Computed values

r2SCAN+DMFT at 600 K with a fixed double counting, paramagnetic run on NiCoSe4 [P21/c], double counting: fixed, bands: r2scan, kelvin: 600 finished: DMFT gap in the paramagnetic phase = 0.0 eV, largest PM-state long-lived site magnetic moment along one axis calculated with DMFT = 0.53 μB, maximum DMFT instantaneous local moment √⟨m_z²⟩ = 1.44 μB
PBEsol+DMFT at 600 K with a fixed double counting, paramagnetic run on tetragonal Ni2Pt3 [I4/mmm, No. 139], double counting: fixed, bands: pbesol, kelvin: 600 finished: DMFT gap in the paramagnetic phase = 0.0 eV, DMFT mass enhancement = 1.48, Sommerfeld coefficient γ per formula unit from DMFT = 33.4 mJ/(mol K²), largest PM-state long-lived site magnetic moment along one axis calculated with DMFT = 0.35 μB, maximum DMFT instantaneous local moment √⟨m_z²⟩ = 1.07 μB
r2SCAN+DMFT at 300 K with a fixed double counting, paramagnetic run on orthorhombic Fe5Ni5Si6 [Amm2, No. 38], double counting: fixed, bands: r2scan, kelvin: 300 finished: DMFT gap in the paramagnetic phase = 0.0 eV, largest PM-state long-lived site magnetic moment along one axis calculated with DMFT = 0.71 μB, maximum DMFT instantaneous local moment √⟨m_z²⟩ = 1.89 μB
r2SCAN+DMFT at 600 K, paramagnetic run on La3V4O12 [I4/mmm], double counting: following, bands: r2scan, kelvin: 600 finished: DMFT gap in the paramagnetic phase = 0.0 eV
PBEsol+DMFT at 600 K with a fixed double counting, paramagnetic run on monoclinic LiCo2O4 [C2/c, No. 15], double counting: fixed, bands: pbesol, kelvin: 600 finished: DMFT gap in the paramagnetic phase = 0.0 eV, DMFT mass enhancement = 1.72, Sommerfeld coefficient γ per formula unit from DMFT = 38.7 mJ/(mol K²), largest PM-state long-lived site magnetic moment along one axis calculated with DMFT = 0.53 μB, maximum DMFT instantaneous local moment √⟨m_z²⟩ = 1.39 μB
r2SCAN+DMFT at 600 K, paramagnetic run on cubic Sr2Os2O7 [Fd-3m, No. 227], double counting: following, bands: r2scan, kelvin: 600 finished: DMFT gap in the paramagnetic phase = 0.0 eV, DMFT persistent local moment = 0.96 μB, instantaneous on-site magnetic moment m_inst (DMFT) = 1.91 μB
r2SCAN+DMFT at 600 K with a fixed double counting, paramagnetic run on hexagonal Nb6Mn6BeSi5 [P-62m, No. 189], double counting: fixed, bands: r2scan, kelvin: 600 finished: DMFT gap in the paramagnetic phase = 0.0 eV, largest PM-state long-lived site magnetic moment along one axis calculated with DMFT = 0.66 μB, maximum DMFT instantaneous local moment √⟨m_z²⟩ = 2.12 μB
r2SCAN+DMFT at 600 K with a fixed double counting, paramagnetic run on orthorhombic MgFe2Ni3Sb3 [Imm2, No. 44], double counting: fixed, bands: r2scan, kelvin: 600 finished: DMFT gap in the paramagnetic phase = 0.0 eV, largest PM-state long-lived site magnetic moment along one axis calculated with DMFT = 2.69 μB, maximum DMFT instantaneous local moment √⟨m_z²⟩ = 2.86 μB
PBEsol+DMFT at 600 K with U = 6 eV, paramagnetic run on orthorhombic Pr2CoO4 [Cmce, No. 64], u: 6.0, double counting: following, kelvin: 600 (remark: 4f levels left out; 4f moments left out) finished: DMFT gap in the paramagnetic phase = 1.3 eV, largest PM-state long-lived site magnetic moment along one axis calculated with DMFT = 2.77 μB, maximum DMFT instantaneous local moment √⟨m_z²⟩ = 2.82 μB
PBEsol+DMFT at 600 K with U = 6.5 eV, paramagnetic run on bixbyite-type Ti2O3, u: 6.5, double counting: following, bands: pbesol, kelvin: 600 finished: DMFT gap in the paramagnetic phase = 0.6 eV, largest PM-state long-lived site magnetic moment along one axis calculated with DMFT = 0.96 μB, maximum DMFT instantaneous local moment √⟨m_z²⟩ = 1.31 μB [lab value: Ti2O3 (α, R-3c): band gap = 0.1 eV (approximate value)]
r2SCAN+DMFT at 600 K with a fixed double counting, paramagnetic run on tetragonal LaFeGa4Ge2 [P4/mmm, No. 123], double counting: fixed, bands: r2scan, kelvin: 600 finished: DMFT gap in the paramagnetic phase = 0.0 eV, DMFT mass enhancement = 1.34, Sommerfeld coefficient γ per formula unit from DMFT = 13.8 mJ/(mol K²), largest PM-state long-lived site magnetic moment along one axis calculated with DMFT = 0.59 μB, maximum DMFT instantaneous local moment √⟨m_z²⟩ = 1.79 μB
r2SCAN+DMFT at 600 K with a fixed double counting, paramagnetic run on NbMn2 [P63/mmc], double counting: fixed, bands: r2scan, kelvin: 600 finished: DMFT gap in the paramagnetic phase = 0.0 eV, largest PM-state long-lived site magnetic moment along one axis calculated with DMFT = 0.86 μB, maximum DMFT instantaneous local moment √⟨m_z²⟩ = 2.22 μB
PBEsol+DMFT at 600 K with a fixed double counting, paramagnetic run on CoPd7Si4 [P-62m], double counting: fixed, bands: pbesol, kelvin: 600 finished: DMFT gap in the paramagnetic phase = 0.0 eV, DMFT mass enhancement = 2.27, Sommerfeld coefficient γ per formula unit from DMFT = 37.4 mJ/(mol K²), largest PM-state long-lived site magnetic moment along one axis calculated with DMFT = 0.99 μB, maximum DMFT instantaneous local moment √⟨m_z²⟩ = 1.59 μB
r2SCAN+DMFT at 600 K with a fixed double counting, paramagnetic run on Mn5B3 [I4/mcm], double counting: fixed, bands: r2scan, kelvin: 600 finished: DMFT gap in the paramagnetic phase = 0.0 eV, largest PM-state long-lived site magnetic moment along one axis calculated with DMFT = 0.90 μB, maximum DMFT instantaneous local moment √⟨m_z²⟩ = 2.13 μB
r2SCAN+DMFT at 600 K with a fixed double counting, paramagnetic run on L10 NiPt [P4/mmm, No. 123], double counting: fixed, bands: r2scan, kelvin: 600 finished: DMFT gap in the paramagnetic phase = 0.0 eV, largest PM-state long-lived site magnetic moment along one axis calculated with DMFT = 0.28 μB, maximum DMFT instantaneous local moment √⟨m_z²⟩ = 1.05 μB [lab value: Pt0.5Ni0.5 (alloy, disordered fcc, Fm-3m): band gap = 0 eV (a metal, no gap)]
r2SCAN+DMFT at 600 K with a fixed double counting, paramagnetic run on orthorhombic NbV3Pd8 [Pmmm, No. 47], double counting: fixed, bands: r2scan, kelvin: 600 finished: DMFT gap in the paramagnetic phase = 0.0 eV, DMFT mass enhancement = 1.38, Sommerfeld coefficient γ per formula unit from DMFT = 30.7 mJ/(mol K²), largest PM-state long-lived site magnetic moment along one axis calculated with DMFT = 0.59 μB, maximum DMFT instantaneous local moment √⟨m_z²⟩ = 2.05 μB